First-principles data

Q: What does r²SCAN give for Na6PBi [P-6m2] (+1.5% (0001) biaxial strain)?
A: The volume per atom is 27 Å³/atom.